r2SCAN meta-GGA gives the Nb-Rh-In-Bi compound Nb2Rh2InBi [I-42d] an electron effective mass in the ab plane of 0.28 m0 and an electron effective mass along [001] of 0.52 m0. r²SCAN+U gives NaUBrCl4 [C2/m] an electric field gradient V_zz at Na of 0.49 ×10²¹ V/m², a sodium electric field gradient (EFG) asymmetry parameter of 0.39, an unsigned quadrupole coupling constant (QCC) of Na of 1.24 MHz, a highest Na NQR frequency of 0.633 MHz, an electric field gradient V_zz at Br of -14.0 ×10²¹ V/m² and a bromine electric field gradient (EFG) asymmetry parameter of 0.29.